crystal, space group, case, functional, remark, result
cobalt disilicide, Fm-3m, interstitial Ru, RPBE + defect scattering theory, not checked against measurements, residual resistivity per atomic percent in the dilute limit 9.84 μΩ cm per at.%
amorphous SiO2 with a surface OH density of 4.1 nm⁻², -, "etch step (*O)2SiF2 + H(g) → (*O)SiF2• + *OH (H• breaking the Si-O back bond, from the O side; once the site has reacted with 1 HF), at a site with one Si that starts bonded to F at 1.57, F at 1.58, O at 1.60 and O at 1.61 Å, whose 1.61 Å bond breaks, 1.45 nm² cell", r2SCAN+rVV10, "one patch of a glass that a learned potential made; one site of one small amorphous model; the surface is metastable, as it has a lower form", newly formed O–H bond distance in the product state 0.98 Å
elemental silver, Fm-3m, substitutional Ir atom, r2SCAN + defect scattering theory, spin-orbit coupling would change it, residual resistivity per atomic percent in the dilute limit 4.16 μΩ cm per at.%
zinc-blende SiGe, F-43m, "Se on Si's site, an ordered alloy, charge 0, atom: Ge with 3 Si at 2.38 Å and 1 Se at 2.58 Å, 2.6 Å from the defect", r2SCAN ΔSCF, such values missed their lab check; one k-point can split like atoms by about 0.3 eV, Ge 2p core-level shift relative to the perfect crystal 0.01 eV; initial-state contribution to the Ge 2p core-level shift relative to the perfect crystal 0.36 eV; final-state term of the Ge 2p CLS (referenced to the defect-free bulk) -0.35 eV
Cd2Sr, Imma, "r2SCAN structure, axes a < b < c", PBEsol + Boltzmann transport with a constant mean free path, the same calculation in r2SCAN missed its lab check, apparent carrier concentration from the magnitude of the mean Hall coefficient at 295 K 9.58 ×10²² cm⁻³; Hall-effect mobility at 295 K per nm of carrier mean free path 0.335 cm²/Vs
tungsten, Im-3m, "in shear on (112) along [11-1], other stresses relaxed", r2SCAN, past the first instability in r2SCAN, "lowest phonon frequency at 31.5% shear strain (small-supercell wavevectors, translational modes excluded, negative if imaginary) -0.78 THz"
Co(CO)2(ads) → Co(CO)(ads) + CO(ads) on mixed-terminated (Co/Si) CoSi(100), -, -, harmonic transition-state theory on r2SCAN+rVV10//rev-vdW-DF2, the same calculation in rev-vdW-DF2 missed its lab check on barriers; the energy of spin polarization is rev-vdW-DF2's; no saddle was found on the path; the slab's lower magnetic state isn't used, "200 °C forward rate constant, log10(k/s⁻¹) 9.5; 300 °C forward rate constant, log10(k/s⁻¹) 10.2; 400 °C forward rate constant, log10(k/s⁻¹) 10.8; common logarithm of the rate constant of the back reaction in s⁻¹ per site, at 300 °C and unit coverages 10.4"
wurtzite AlN with 25% Sc on the cation sublattice, -, "(0001) film at +3% biaxial strain, one quasi-random Al36Sc12N48 cell, lowest unconstrained path found for polarization reversal in 48 formula units", HSE06 on r2SCAN+rVV10 geometries, -, theoretical band gap (at the transition state) 3.74 eV
low-density non-crystalline InGaZnO4 (mass density 5.53 g/cm³), -, "O atom (neighbours Ga at 1.84 Å (which has 4 O), In at 2.09 Å (5 O), In at 2.10 Å (4 O)), defect-free, quenched sample 3, 1 eV broadening, energy scale calibrated to ZnO's measured peak", r2SCAN with a full core hole, not checked against measurements; a learned potential made the glass, absolute height of the 1st of 2 peaks in the oxygen K-edge absorption spectrum 0.82 Mb; O K-edge XAS peak cross-section (peak 2 of 2) 1.16 Mb
gas-phase reaction Ti(NMe2)(OiPr)3 → Ti(NMe2)(OiPr)2 + OiPr, -, -, r2SCAN-D4//PBE0-D3(BJ), not checked against measurements, reaction enthalpy for bond cleavage at 298 K 412.9 kJ mol⁻¹
the gas-phase ion-pair formation e⁻ + SF3Br → SF2Br⁺ + F⁻ + e⁻, -, -, PBE0-D3(BJ)//ωB97X-D3(BJ), not checked against measurements, thermodynamic energy threshold E_thr at 0 K 8.48 eV
added Ca atom in a-Si3N4, -, mean over cells' lowest sites, HSE06 on r2SCAN geometries, "not checked against measurements; a learned potential made the glass; the guest binds to a flaw of the glass in some cells; a charge between them is left out, as it didn't stay on the guest", transition level ε(+2/0) measured from the VBM 2.01 eV
amorphous Si3N4 with 4.3 F and 4.3 NH per nm², -, "aniline adsorbed, 1.16 nm² cell", ωB97M-V//r2SCAN+rVV10, not checked against measurements; one patch of a glass that a learned potential made; the slab has a lower form, molecular adsorption energy (negative if bound) -0.98 eV
unimolecular gas-phase decomposition of Te(CF3)2 to Te(CF3) + CF3, -, -, B2GP-PLYP-D3(BJ)//ωB97X-D3(BJ), not checked against measurements, bond dissociation energy (BDE) at 0 K 2.07 eV
the reaction MoO2(CH3)Cl* + H* → MoO2Cl* + CH4* on Mo(321), -, -, rev-vdW-DF2, "the saddle is only one stage's, and another may be higher; DFT didn't follow the whole path", "Mo-C bond length in the transition state (breaking bond) 2.27 Å; r(C···H) of the newly forming bond in the transition structure 1.52 Å; ν‡ (magnitude of the imaginary frequency, fixed slab) 950 1/cm; q_Bader(ads) at the TS -2.08 e; zero-point energy correction to the forward activation energy -0.01 eV"
pseudomorphic Al0.25Ga0.75N on GaN(0001), -, Al atom (bonded to 3 N at 1.88 to 1.89 Å; 1.9 Å from the defect's centre; 1.0 Å into the Al0.25Ga0.75N from the interface at the N face (000-1) of GaN) at an N vacancy (charge 0; spin moment 1 μB; 0.9 Å into the GaN from the interface at the N face (000-1) of GaN) in a stack, PBEsol ΔSCF on HSE06 geometries, "atoms' shifts narrowly missed their lab check; one small model of the interface; the alloy is an ordered stand-in; includes a move of the unpaired electrons, which photoemission may not show; the frozen core made Al's shifts 12% off in test molecules", "Al 2p core-level shift due to final-state screening, measured from the interior average of the Al0.25Ga0.75N with the defect absent -0.63 eV"